First-principles data

- Bi₂S₃ [R3̄m, rhombohedral], 2D sheet, number of layers: 1: PBE+D3 ionization energy 6.67 eV
- ferroelectric orthorhombic ZrO₂, (010)-oriented surface, slab thickness = 5.1 Å: HSE06@PBE ionization energy 8.39 eV
- open-framework Si (Si24) [Cmcm, orthorhombic], (001)-oriented surface, 19.0 Å film with H-terminated surfaces: GGA-PBEsol ionization energy 4.35 eV
- MgScGaO₄ [R3m, rhombohedral], (112̄0)-oriented surface, slab thickness = 8.2 Å: GGA-PBE ionization energy 5.73 eV